Computed values

[MACE-MPA-0 (machine-learned potential)] rock-salt gallium(III) arsenide: polycrystalline P-wave velocity = 4.382 km/s, shear sound speed (polycrystalline) = 2.364 km/s, Debye temperature from elastic constants = 294.7 K [measured: GaAs (F-43m): longitudinal speed of sound = 5.15 km/s (acoustic velocity for backward Brillouin scattering), transverse speed of sound = 3.35 km/s (single crystal, 300 K, piezoelectrically active shear mode), Debye temperature = 360 K (effective value at 300 K)]
[r²SCAN] InSnSb [P6₃mc]: lowest q = 0 optical phonon frequency ν_opt (minus sign if imaginary) = 45.59 1/cm
[v2-sregTM] Hf2Nb2WC5 [R3m], neutral Nb vacancy (site 1 of 2), 40-atom cell: density of states within about 0.4 eV of the Fermi energy = 0.218 states/eV per atom
[PET-MAD-S 1.6 (machine-learned potential)] CoPbO₆At [P312]: cell volume per atom = 14 Å3/atom
[HSE06] CaNi₂Al₂ [Fmmm]: density of states within about 0.4 eV of the Fermi energy = 0.380 states/eV per atom
[r²SCAN] CsCl-type ScAu (110), 9.5 Å thick: z_max − z_min of the slab's atomic positions = 7.317 Å
[r²SCAN] Ca₆TiO₈ [Fm3̄m], substitutional nitrogen impurity at the oxygen site (5-fold site), doped with 12.5% nitrogen: net magnetic moment of the simulation cell (spin only) = 1 Bohr magnetons
[BEEF-vdW] TaMo (110) [I4/mmm], 14.4 Å thick: theoretical Eg = 0.0 eV
[PBEsol] Ni3Ge, (100) film, about 9 Å thick, with Ru for the outermost Ni: electron work function = 4.9 eV
[HSE06] L12-ordered Au₃Cu (311), 6.0 Å thick (remark: doubtful: it includes the strain energy of another functional's geometry): E_surf = 1.1 J/m2
[r²SCAN] CrCo₄ [I4/m] (remark: doubtful): density of states within about 0.2 eV of the Fermi energy = 1.026 states/eV per atom, spin polarisation of the electronic states near the Fermi level = -60.23 %, largest local spin magnetic moment μ_spin = 2.568 Bohr magnetons
[r²SCAN+rVV10] IrAlF₆ (101̄0) [R3̄], 4.3 Å thick: EA = 6.4 eV
[r²SCAN] GeSi₆C (112̄0) [R3m], 5.5 Å thick: mean distance to the closest neighbouring atom = 2.163 Å, z_max − z_min of the slab's atomic positions = 4.514 Å, shortest interatomic distance d_min = 1.564 Å
[r²SCAN] YIrGe (110) [Pnma], 7.2 Å thick: mean distance to the closest neighbouring atom = 2.566 Å, z_max − z_min of the slab's atomic positions = 6.485 Å, shortest interatomic distance d_min = 2.343 Å
[BLYP] PdF2-type cobalt difluoride, neutral vacant cobalt site, 24-atom cell, F-rich growth conditions (remark: not the ground state; doubtful: it includes the strain energy of another functional's geometry): defect formation energy = -4.7 eV
[HSE06] antiferroelectric sodium cyanide, substitutional oxygen impurity at the nitrogen site, 1-in-16 replacement: theoretical largest eigenvalue gap in the neighborhood of the Fermi level = 4.622 eV, theoretical E_LUMO − E_HOMO = 1.813 eV, net magnetic moment of the simulation cell (spin only) = 1 Bohr magnetons, largest local spin magnetic moment μ_spin = 0.201 Bohr magnetons